Calculated properties

* BaMg (No. 227): r²SCAN-L computed bandgap energy 0.00 eV
* TiPd4 (I4/m), on the lattice of TiCu4: HSE computed bandgap energy 0.00 eV
* ScPdAg (Cmcm), +3% shear strain between [010] and [100]: HSE computed bandgap energy 0.00 eV
* Ti2MoGe2 (No. 12): HSEsol computed bandgap energy 0.00 eV
* RbSnInBr6 (P312): r²SCAN computed bandgap energy 2.34 eV
* WTiSi3C5 (No. 156): SCAN+rVV10 computed bandgap energy 0.00 eV
* CoPd7 (No. 225): PBEsol+SOC computed bandgap energy 0.00 eV
* WOF3 (No. 63), +2.4% biaxial strain in the (100) plane, other dimensions held: r²SCAN+rVV10 computed bandgap energy 0.00 eV
* BiGaO3 (Pcca), -0.75% biaxial strain in the (010) plane: r²SCAN computed bandgap energy 2.43 eV
* Ni2GeO4 (Fd-3m), at 4 GPa: HSE computed bandgap energy 3.87 eV
* RuHCl6 (C2/m), at 2 GPa: r²SCAN0 computed bandgap energy 2.33 eV
* ScAl2N3 (No. 187): HSE computed bandgap energy 3.71 eV